Simulation summary

a-InGaZnO$_4$ (low density, 5.24 g/cc), O atom (neighbours Ga at 1.89 Å (which has 4 O), Ga at 1.96 Å (4 O), Ga at 2.01 Å (4 O); 1.77 Å from the defect) at an O vacancy (charge +2; the missing O was bonded to 2 Ga and 1 Zn; nearest metals Ga at 1.8 Å, Ga at 2.0 Å, Zn at 2.3 Å, Zn at 3.0 Å and Zn at 3.7 Å), 1 eV smearing, energy calibration from the experimental ZnO peak position by LAK with a full core hole on r2SCAN geometries (remark: such values missed their lab check; a learned potential made the glass; includes a lasting rearrangement of the glass) => O K-edge onset energy (σ = 0.25 Mb) 532.29 eV, normalized first moment of the O K-edge XAS spectrum over 528–548 eV 538.31 eV, position of the only O K-edge absorption peak 534.2 eV